formula, symmetry, theory, maximum PM-phase persistent d-shell moment [μB], maximum equal-time d-shell moment [μB], quasiparticle mass enhancement factor m*/m_b
LaFe2Si2, I4/mmm, PBEsol+DMFT, 0.305, 1.721, 1.360